Computed values

GGA-PBEsol gives Zn₃CdSe₄O₁₂ in P1̄ an average bond length from Zn to its 6 closest atoms of 2.149 Å.
GGA-PBEsol gives beta-zinc pyrovanadate an average bond length from Zn to its 6 closest atoms of 2.113 Å.
GGA-PBE gives Mg₆Zn₃CdO₁₀ in Pm an average bond length from Zn to its 6 closest atoms of 2.187 Å and an average bond length from Cd to its 6 closest atoms of 2.297 Å.
GGA-PBE gives Mg3ZnCdO5 in P2/m an average bond length from Zn to its 6 closest atoms of 2.226 Å and an average bond length from Cd to its 6 closest atoms of 2.302 Å.
GGA-PBEsol gives Mg₃ZnF₈ in Immm an average bond length from Zn to its 6 closest atoms of 2.036 Å.